HfGa$_2$Se$_4$ (space group P-3m1), temperature: 300 by r2SCAN+D4 => share of the heat-carrying phonons' scattering that is by four-phonon collisions at 300 K by the Boltzmann equation in r2SCAN 8 %, free path beyond which half of the heat is carried at 300 K by the Boltzmann equation in r2SCAN 67.2 nm
PbPtO3 (space group Cmcm), temperature: 300 by r²SCAN => share of the heat-carrying phonons' scattering that is by four-phonon collisions at 300 K by the Boltzmann equation in r2SCAN 6 %, free path beyond which half of the heat is carried at 300 K by the Boltzmann equation in r2SCAN 32.8 nm
CaCl2-type PtO$_2$, temperature: 300 by r²SCAN => share of the heat-carrying phonons' scattering that is by four-phonon collisions at 300 K by the Boltzmann equation in r2SCAN 3 %, free path beyond which half of the heat is carried at 300 K by the Boltzmann equation in r2SCAN 154.1 nm
Zr$_3$Ba$_8$O$_{14}$ (space group P2/c), temperature: 300 by r²SCAN => share of the heat-carrying phonons' scattering that is by four-phonon collisions at 300 K by the Boltzmann equation in r2SCAN 15 %, free path beyond which half of the heat is carried at 300 K by the Boltzmann equation in r2SCAN 4.1 nm